Computed values

- Hf2CN (P4/mmm), (110) surface, 4.5 Å film: rev-vdW-DF2 density of states within about 0.2 eV of the Fermi level 0.303 states/eV per atom
- CoP (cobalt monophosphide), (001) slab, about 11 Å thick, with B for the outermost P: optB88-vdW density of states within about 0.2 eV of the Fermi level 0.535 states/eV per atom
- face-centered cubic palladium: vdW-DF-cx density of states within about 0.2 eV of the Fermi level 2.126 states/eV per atom, mean Fermi velocity 2.856 10⁵ m/s
- hcp copper (10-10) (P63/mmc), 13.1 Å film: r2SCAN meta-GGA density of states within about 0.2 eV of the Fermi level 0.334 states/eV per atom
- TiB (titanium monoboride) (Pnma), (001) surface, 6.8 Å film: GGA-PBE density of states within about 0.2 eV of the Fermi level 0.791 states/eV per atom
- CrB-type calcium monosilicide: PBE+D3(BJ) density of states within about 0.2 eV of the Fermi level 0.439 states/eV per atom
- rutile vanadium dioxide: DFT-LDA density of states within about 0.2 eV of the Fermi level 0.776 states/eV per atom
- TiMoN (100) (I-4m2), 6.3 Å film: GGA-PBEsol density of states within about 0.2 eV of the Fermi level 0.848 states/eV per atom
- BeZrB (P-6m2): DFT-LDA density of states within about 0.2 eV of the Fermi level 0.391 states/eV per atom, mean Fermi velocity 5.629 10⁵ m/s
- NbV (100) (Cmmm), 9.6 Å film: rVV10 density of states within about 0.2 eV of the Fermi level 1.137 states/eV per atom
- VSnSe4 (P2/m), sheet, 1 layer: PBE+D3(BJ) density of states within about 0.2 eV of the Fermi level 0.498 states/eV per atom, spin polarisation near the Fermi level 60.66 %, largest spin moment on one atom 0.976 μB
- Pt2GeSi (Pmma): GGA-PBE density of states within about 0.2 eV of the Fermi level 0.180 states/eV per atom
- MgSn (Pmmn): GGA-PBE density of states within about 0.2 eV of the Fermi level 0.467 states/eV per atom
- TaPbSe2 (11-20) (P-6m2), 3.4 Å film: PW91 (remark: doubtful) density of states within about 0.2 eV of the Fermi level 0.615 states/eV per atom
- MoSiC2 (P3m1), (11-20) surface, 4.6 Å film: r2SCAN meta-GGA density of states within about 0.2 eV of the Fermi level 0.440 states/eV per atom
- D019 Ni3Sn (0001), 4.2 Å film: r2SCAN meta-GGA density of states within about 0.2 eV of the Fermi level 1.378 states/eV per atom
- Li2Au5 (110) (C2/m), 8.0 Å film: PW91 (remark: doubtful) density of states within about 0.2 eV of the Fermi level 0.273 states/eV per atom
- α-chromium (111), 5.7 Å film: GGA-PBEsol (remark: doubtful) density of states within about 0.2 eV of the Fermi level 1.127 states/eV per atom
- Ru3Pt (100) (Imm2), 8.1 Å film: GGA-PBE density of states within about 0.2 eV of the Fermi level 1.490 states/eV per atom
- HfTa2C3 (Immm): GGA-PBE density of states within about 0.2 eV of the Fermi level 0.281 states/eV per atom
- Heusler VMn2Al (110), 6.1 Å film: GGA-PBE (remark: doubtful) density of states within about 0.2 eV of the Fermi level 0.957 states/eV per atom, spin polarisation near the Fermi level -20.42 %, largest spin moment on one atom 2.430 μB
- MnP-type tungsten phosphide (Pnma): GGA-PBEsol density of states within about 0.2 eV of the Fermi level 0.395 states/eV per atom
- NaCl-type aluminum arsenide (001), 10.5 Å film: GGA-PBEsol density of states within about 0.2 eV of the Fermi level 0.371 states/eV per atom
- Au (gold) (I4/mmm), (001) surface, 5.7 Å film: WC+SOC (remark: doubtful) density of states within about 0.2 eV of the Fermi level 0.326 states/eV per atom
- YMoSe3 (P3m1): PBE+D3(BJ) density of states within about 0.2 eV of the Fermi level 0.490 states/eV per atom, spin polarisation near the Fermi level 0.49 %, largest spin moment on one atom 1.009 μB
- TiVSnS6 (Cm): PBE+D3(BJ) density of states within about 0.2 eV of the Fermi level 0.399 states/eV per atom, spin polarisation near the Fermi level 36.54 %, largest spin moment on one atom 0.649 μB
- CoNi2Si6 (11-20) (P-3m1), 5.7 Å film: GGA-PBE density of states within about 0.2 eV of the Fermi level 0.522 states/eV per atom
- PtZnAl4 (I422): DFT-LDA density of states within about 0.2 eV of the Fermi level 0.349 states/eV per atom
- BaRu2P2 (101) (I4/mmm), 11.4 Å film: GGA-PBE density of states within about 0.2 eV of the Fermi level 0.545 states/eV per atom
- RhCo (R-3m), (10-10) surface, 5.3 Å film: GGA-PBE density of states within about 0.2 eV of the Fermi level 1.531 states/eV per atom, spin polarisation near the Fermi level -36.00 %, largest spin moment on one atom 2.009 μB
- Ru2GaBi (001) (P21), 5.1 Å film: GGA-PBEsol density of states within about 0.2 eV of the Fermi level 0.673 states/eV per atom
- hexagonal close-packed rhodium: DFT-LDA density of states within about 0.2 eV of the Fermi level 1.723 states/eV per atom